First-principles data

formula & symmetry & system & method & substitution energy E_sub [eV] \\
\hline
TaMo2CrN2 & P4mm & C substituting for N (next to 4 Cr, 1 Mo and 1 Ta), 1 in 8 & r2SCAN & 1.48 \\
La4RhGa3 & Pmm2 & Zr substituting for La (next to 7 Ga), 1 in 16 & PET-OMat-S (machine-learned potential) & 0.58 \\